First-principles data

Compound & Case & Method & Remark & Overall reaction energy per atom removed [eV] \\
\hline
(111) SrF$_2$ surface & reaction Sr* + 2 F* + 2 Hdmae(g) → Sr vacancy + Sr(dmae)2(g) + 2 HF(g) (dmae = 2-dimethylaminoethoxide) at a top Sr atom (originally bonded to 7 F), surface area of 1.29 nm² per cell & RPBE//r2SCAN+rVV10 & r2SCAN+rVV10 missed its lab check on which materials etch & 6.19 \\
MgO (100) surface, no adsorbates & reaction Mg* + 2 HCl(g) + NMe3(g) → Mg vacancy holding 2 H + MgCl2(NMe3)(g) at a top Mg atom (originally bonded to 5 O), surface area of 1.41 nm² per cell & rev-vdW-DF2//r2SCAN+rVV10 & not checked against measurements & -0.24 \\
MgCl2(10-14) & reaction Mg* + 2 Cl* + 2 H2O(g) → Mg vacancy + Mg(OH)2(g) + 2 HCl(g) at a top Mg atom (originally bonded to 5 Cl), 1.56 nm² cell & HSE06-D3(BJ)//r2SCAN+rVV10 & r2SCAN+rVV10 missed its lab check on which materials etch & 5.33 \\
fluorinated monoclinic HfO$_2$($\bar{1}$11) surface at a F coverage of 18.3 nm⁻² & reaction Hf* + 4 F* + 3 NH3(g) → Hf vacancy + HfF(NH2)3(g) + 3 HF(g) at a top Hf atom (originally bonded to 6 F; already out on the surface, 6.3 Å from its lattice site), after surface restructuring, in a cell of 1.31 nm² & RPBE//r2SCAN+rVV10 & r2SCAN+rVV10 missed its lab check on which materials etch; the surface has many rebuilt forms, and lower ones may exist; the surface is metastable, as it has a lower form & 4.57 \\